First-principles data

At the r2SCAN on r2SCAN+rVV10 geometries level, the adsorbed product of the step N2H4 → NHNH2* + H* (N2H4 dissociates at a bond to H) on clean Pt(111) (adsorbed at a surface density of 0.94 × 10¹⁴ per cm²) (remark: the program warned about the relaxation's electronic state; the product may have lower forms) shows an electron work function (EWF) with adsorbate of 4.53 eV.
At the r2SCAN on r2SCAN+rVV10 geometries level, the adsorbed product of the step SiH3(NiPr2) → SiH3* + NiPr2* on half-monolayer (2×1) phase of O in triply coordinated sites on W(110) (adsorbed at a surface density of 0.88 × 10¹⁴ per cm²) (remark: the product may have lower forms) shows an electron work function (EWF) with adsorbate of 4.38 eV.